[DFT (PBE)] TiSi [Cmmm, orthorhombic]: lattice constant a = 3.637 Å, cell parameter along the b axis = 4.218 Å, c lattice constant = 3.812 Å
[rev-vdW-DF2] Sc2Ge2Te5 [P-3m1, trigonal], Sb_Te center (next to 3 Sc), sublattice concentration 1/20: lattice constant a = 4.157 Å, c lattice constant = 17.05 Å, mean dopant–neighbour distance over the 3 closest atoms = 2.865 Å, per-atom volume change ΔV/V0 = -0.645 %
[DFT (PBE)] Ge5SiN8 [I-4, tetragonal]: lattice constant a = 6.830 Å, c lattice constant = 6.768 Å
[DFT (PBE)] Al3As2Sb [Cm, monoclinic]: lattice constant a = 7.219 Å, cell parameter along the b axis = 12.51 Å, c lattice constant = 4.172 Å
[DFT (PBEsol)] BaHfGe2Cl [Cc, monoclinic], Sn_Ge center (4-fold site), x_Sn = 12.5%: lattice constant a = 16.27 Å, cell parameter along the b axis = 5.408 Å, c lattice constant = 6.113 Å, mean dopant–neighbour distance over the 4 closest atoms = 2.836 Å, per-atom volume change ΔV/V0 = 1.633 %
[DFT (PBE)] YAl2N3 [P-3m1], Pb substituting for Al, 1 in 8: lattice constant a = 3.147 Å, c lattice constant = 7.738 Å, mean dopant–neighbour distance over the 6 closest atoms = 2.282 Å, per-atom volume change ΔV/V0 = 5.138 %
[DFT (PBE)] Heusler MnCo2Ge, Ni_Co center, x_Ni = 25%: lattice constant a = 5.762 Å, mean dopant–neighbour distance over the 8 closest atoms = 2.503 Å, per-atom volume change ΔV/V0 = 1.598 %
[DFT (PBEsol)] Co2Ni3 [Immm, orthorhombic]: lattice constant a = 2.436 Å, cell parameter along the b axis = 3.474 Å, c lattice constant = 12.24 Å, crystal density = 9.423 g/cm^3, average nearest-neighbour interatomic distance = 2.429 Å, minimum distance between any two atoms = 2.427 Å [experiment: Co0.4Ni0.6 (alloy, Fm-3m): density = 9 g/cm³ (film, electrodeposited)]
[DFT (PBE)] GaAl5As6 [Pmm2, orthorhombic]: lattice constant a = 4.059 Å, cell parameter along the b axis = 12.18 Å, c lattice constant = 5.726 Å
[r2SCAN meta-GGA] In2GaSbAs2 [P3m1, trigonal], Hg_Ga center (next to 3 As and 1 Sb), sublattice concentration 1/6: lattice constant a = 4.336 Å, c lattice constant = 21.27 Å, mean dopant–neighbour distance over the 4 closest atoms = 2.733 Å, per-atom volume change ΔV/V0 = 0.555 %
[DFT (PBE)] W3MoO12 [P4], Ta substituting for W (site 1 of 3), 1 in 6: lattice constant a = 5.356 Å, c lattice constant = 8.101 Å, mean dopant–neighbour distance over the 5 closest atoms = 1.938 Å, per-atom volume change ΔV/V0 = 2.222 %
[PBE+D3(BJ)] LaYTe6 [Amm2, orthorhombic]: lattice constant a = 4.329 Å, cell parameter along the b axis = 4.327 Å, c lattice constant = 25.67 Å, crystal density = 6.860 g/cm^3, average nearest-neighbour interatomic distance = 3.128 Å, average layer spacing d_avg = 12.84 Å
[PBE+D3(BJ)] WMoSe3Te [Pmn2_1, orthorhombic]: lattice constant a = 3.328 Å, cell parameter along the b axis = 5.760 Å, c lattice constant = 13.05 Å, crystal density = 8.557 g/cm^3, average nearest-neighbour interatomic distance = 2.560 Å, average layer spacing d_avg = 6.524 Å
[DFT-LDA] CsCl [Cmmm, orthorhombic], S_Cl center, -3% equibiaxial strain parallel to (110), S doping level 6.25%: lattice constant a = 5.453 Å, cell parameter along the b axis = 5.767 Å, c lattice constant = 3.856 Å, mean dopant–neighbour distance over the 14 closest atoms = 3.638 Å, per-atom volume change ΔV/V0 = 0.468 %
[DFT-LDA] K2NiF4-type Sr2MnO4: lattice constant a = 3.706 Å, c lattice constant = 12.30 Å [experiment: a = 3.787, c = 12.496 Å (β, K2NiF4 type)]
[r2SCAN meta-GGA] Fe3O4 [I4_1/amd, tetragonal]: lattice constant a = 5.908 Å, c lattice constant = 8.353 Å
[DFT (PBE)] Mo2Cr [I4/mmm]: lattice constant a = 3.070 Å, c lattice constant = 9.194 Å, crystal density = 9.351 g/cm^3, average nearest-neighbour interatomic distance = 2.635 Å, minimum distance between any two atoms = 2.635 Å
[DFT (PBE)] LaYO3 [P-3m1, trigonal], Sc_La center, sublattice concentration 1/6: lattice constant a = 3.776 Å, c lattice constant = 12.12 Å, mean dopant–neighbour distance over the 7 closest atoms = 2.517 Å, per-atom volume change ΔV/V0 = -1.300 %
[DFT (PBE)] BNbO4 [I4_1/amd, tetragonal]: lattice constant a = 6.283 Å, c lattice constant = 5.510 Å, crystal density = 5.121 g/cm^3, average nearest-neighbour interatomic distance = 1.576 Å, average distance d_avg from Nb to the 8 nearest atoms = 2.086 Å [experiment: a = 6.214, c = 5.476 Å (zircon type), density = 5.27 g/cm³ (zircon type, X-ray density)]
[DFT (PBEsol)] Ta3CN2 [Amm2, orthorhombic]: lattice constant a = 2.908 Å, cell parameter along the b axis = 9.140 Å, c lattice constant = 5.164 Å, crystal density = 14.10 g/cm^3, average nearest-neighbour interatomic distance = 2.084 Å, minimum distance between any two atoms = 2.033 Å
[DFT (PBEsol)] W, substitutional vanadium, sublattice concentration 1/32: lattice constant a = 3.148 Å, mean dopant–neighbour distance over the 8 closest atoms = 2.709 Å, per-atom volume change ΔV/V0 = -0.499 %
[DFT (PBEsol)] In5AlN6 [P3m1, trigonal], C_N center (site 6 of 6), sublattice concentration 1/18: lattice constant a = 3.461 Å, c lattice constant = 17.00 Å, mean dopant–neighbour distance over the 4 closest atoms = 2.148 Å, per-atom volume change ΔV/V0 = 0.373 %
[DFT (PBE)] Pt3PdSi2 [C222, orthorhombic]: lattice constant a = 5.617 Å, cell parameter along the b axis = 5.991 Å, c lattice constant = 5.607 Å
[PBE+D3(BJ)] epsilon-InSe, Bi_Se center (site 1 of 2), x_Bi = 25%: lattice constant a = 3.990 Å, c lattice constant = 17.33 Å, mean dopant–neighbour distance over the 3 closest atoms = 2.992 Å, per-atom volume change ΔV/V0 = 2.850 %